Simulation summary

We ran DFT (r2SCAN) on Ag₅Au₅Ga₂Al₃₃N₃₅ (P3m1) (wavelength: 555, thickness: 200) and found that its CIELAB yellow-blue coordinate b* is -11, its CIELAB chroma C*ab is 28, its solar absorption efficiency of a flat surface is 62 %, its daylight transmittance at a film thickness of 200 nm is 18 %, its width of the hyperbolic energy window is 0.48 eV and its reflectance difference between polarizations at 555 nm is 0 points.

We ran DFT-PBEsol on NiPt₂Al₆ intermetallic (P3̄m1) (wavelength: 532, thickness: 10) and found that its CIELAB yellow-blue coordinate b* is 27, its CIELAB chroma C*ab is 28, its solar absorption efficiency of a flat surface is 25 %, its daylight transmittance at a film thickness of 10 nm is 53 %, its width of the hyperbolic energy window is 0.00 eV and its reflectance difference between polarizations at 532 nm is 5 points.

When the copper cobalt gallium sulfide Cu₅CoGa₂S₈ (I4̄m2) (wavelength: 555, thickness: 200) is calculated with DFT (r2SCAN), the CIELAB yellow-blue coordinate b* is 6, the CIELAB chroma C*ab is 10, the solar absorption efficiency of a flat surface is 65 %, the daylight transmittance at a film thickness of 200 nm is 3 %, the width of the hyperbolic energy window is 0.00 eV and the reflectance difference between polarizations at 555 nm is 1 points.

When the platinum telluride Pt₂Te₁₃ (P2₁/m) (wavelength: 633, thickness: 10) is calculated with DFT (r2SCAN), the CIELAB yellow-blue coordinate b* is 1, the CIELAB chroma C*ab is 2, the solar absorption efficiency of a flat surface is 44 %, the daylight transmittance at a film thickness of 10 nm is 27 %, the width of the hyperbolic energy window is 0.00 eV and the reflectance difference between polarizations at 633 nm is 31 points.

We ran DFT (r2SCAN) on the magnesium hafnium nitride MgHf₃N₄ (P6₃/mmc) (wavelength: 633, thickness: 10) and found that its CIELAB yellow-blue coordinate b* is 14, its CIELAB chroma C*ab is 14, its solar absorption efficiency of a flat surface is 55 %, its daylight transmittance at a film thickness of 10 nm is 22 %, its width of the hyperbolic energy window is 0.00 eV and its reflectance difference between polarizations at 633 nm is 4 points.

When Re₇Ir intermetallic (P6̄m2) (wavelength: 633, thickness: 10) is calculated with DFT (r2SCAN), the CIELAB yellow-blue coordinate b* is 0.0, the CIELAB chroma C*ab is 0.0, the solar absorption efficiency of a flat surface is 36 %, the daylight transmittance at a film thickness of 10 nm is 19 %, the width of the hyperbolic energy window is 0.00 eV and the reflectance difference between polarizations at 633 nm is 9 points.

We ran DFT (r2SCAN) on the copper gallium silicide Cu₃₇Ga₉Si₆ (R3m) (wavelength: 633, thickness: 10) and found that its CIELAB yellow-blue coordinate b* is 4, its CIELAB chroma C*ab is 4, its solar absorption efficiency of a flat surface is 30 %, its daylight transmittance at a film thickness of 10 nm is 18 %, its width of the hyperbolic energy window is 0.00 eV and its reflectance difference between polarizations at 633 nm is 1 points.

When the copper magnesium selenide CuMg₂Se₆ (Pnnm) (wavelength: 555, thickness: 200) is calculated with r2SCAN+rVV10, the CIELAB yellow-blue coordinate b* is 5, the CIELAB chroma C*ab is 6, the solar absorption efficiency of a flat surface is 74 %, the daylight transmittance at a film thickness of 200 nm is 1 %, the width of the hyperbolic energy window is 0.00 eV and the reflectance difference between polarizations at 555 nm is 11 points.

When the tantalum selenide TaSe₃ (P2₁/m) (wavelength: 633, thickness: 10) is calculated with DFT (r2SCAN), the CIELAB yellow-blue coordinate b* is 5, the CIELAB chroma C*ab is 5, the solar absorption efficiency of a flat surface is 59 %, the daylight transmittance at a film thickness of 10 nm is 43 %, the width of the hyperbolic energy window is 0.05 eV and the reflectance difference between polarizations at 633 nm is 32 points.